Simulation summary

Ti3TaNb6 (#99) / PBE / theoretical density 8.22 g/cm³ / energy relative to competing phases 48 meV/atom / energy of cohesion 6.54 eV per atom / electronic DOS g(EF) 1.83 per eV per atom
Ba5Pt2Bi (#140) / r2SCAN / theoretical density 7.13 g/cm³ / energy of cohesion 3.83 eV per atom / electronic DOS g(EF) 0.95 per eV per atom
Hg6Ge3Se11 (#1) / r2SCAN / theoretical density 6.64 g/cm³ / energy relative to competing phases 40 meV/atom / energy of cohesion 2.35 eV per atom
CuI2 (C2/m) / r²SCAN+D4 / theoretical density 5.13 g/cm³ / energy relative to competing phases 108 meV/atom
RbBi2CuTe4 (Cmcm) / r²SCAN+rVV10 / theoretical density 6.67 g/cm³ / energy relative to competing phases 41 meV/atom / energy of cohesion 2.93 eV per atom
CuMg3NiO5 (#8) / r²SCAN+U / theoretical density 4.91 g/cm³ / energy relative to competing phases 62 meV/atom
CdMnIn4S8 (#160) / r²SCAN+rVV10 / theoretical density 4.66 g/cm³ / energy relative to competing phases 21 meV/atom / energy of cohesion 3.69 eV per atom
RuZn2H6 (#225) / r2SCAN / theoretical density 5.87 g/cm³ / energy relative to competing phases 110 meV/atom / energy of cohesion 2.54 eV per atom
GeVO4 (I41md) / r²SCAN+rVV10 / theoretical density 5.47 g/cm³ / energy relative to competing phases 3 meV/atom / energy of cohesion 5.69 eV per atom
rhombohedral BiFeO3 (R3c) / r2SCAN / theoretical density 8.34 g/cm³ / energy of cohesion 4.57 eV per atom; vs measured: density 8.37 g/cm³
Ca5Al2S8 (#81) / r2SCAN / theoretical density 2.36 g/cm³ / energy of cohesion 4.74 eV per atom
C15 HfW2 (Fd-3m) / PBE / theoretical density 16.40 g/cm³ / energy relative to competing phases -165 meV/atom / energy of cohesion 7.90 eV per atom / electronic DOS g(EF) 0.41 per eV per atom; vs measured: density 17.03 g/cm³ (Cu2Mg type)
Cs4Tc2TeCl10 (I4/mmm) / r²SCAN+rVV10 / theoretical density 3.66 g/cm³ / energy of cohesion 3.50 eV per atom
Cu2TeS3 (#9) / r2SCAN / theoretical density 4.82 g/cm³ / energy relative to competing phases 52 meV/atom / energy of cohesion 3.29 eV per atom
TlYSe2 (P63/mmc) / LDA / theoretical density 6.90 g/cm³; vs measured: TlYSe2 (monoclinic): density 6.34 g/cm³ (X-ray)
ZrIrSn (#190) / PBE / theoretical density 11.44 g/cm³ / energy relative to competing phases -128 meV/atom / energy of cohesion 6.31 eV per atom / electronic DOS g(EF) 0.45 per eV per atom
Rb2AgTaS4 (Fddd) / r²SCAN+rVV10 / theoretical density 4.21 g/cm³ / energy of cohesion 4.39 eV per atom
cubic double perovskite Sr2AlSbO6 / r2SCAN / theoretical density 5.94 g/cm³ / energy relative to competing phases -41 meV/atom / energy of cohesion 5.46 eV per atom
vacancy-ordered double perovskite Cs2RuBr6 / r²SCAN+rVV10 / theoretical density 4.76 g/cm³ / energy relative to competing phases -60 meV/atom / energy of cohesion 3.12 eV per atom
ThC7 (C2/m) / r²SCAN+rVV10 / theoretical density 6.14 g/cm³ / energy relative to competing phases 68 meV/atom / energy of cohesion 7.63 eV per atom / electronic DOS g(EF) 0.28 per eV per atom
TlCd4AsSe4 (#160), spin-unpolarized / r²SCAN+rVV10 / theoretical density 6.02 g/cm³ / energy of cohesion 2.70 eV per atom / electronic DOS g(EF) 0.002 per eV per atom
YHf3N4 (#194) / r2SCAN / theoretical density 11.56 g/cm³ / energy relative to competing phases 17 meV/atom / energy of cohesion 7.23 eV per atom / electronic DOS g(EF) 0.24 per eV per atom
Co2Pt (Cmcm) / PBE / theoretical density 13.68 g/cm³ / energy relative to competing phases 22 meV/atom / energy of cohesion 5.26 eV per atom / electronic DOS g(EF) 0.72 per eV per atom
BOF (Pmn21) / r²SCAN+D4 / theoretical density 2.91 g/cm³ / energy relative to competing phases 34 meV/atom